Calculated properties

We ran PBE on Hf1 Si8 Ti6 Zr1 (space group Cmmm, no. 65) (remark: doubtful: the cell and its end members may not have kept one structure) and found that its energy of mixing from HfTi3Si4 and ZrTi3Si4 in the Pmmm structure is 0.010 meV/atom.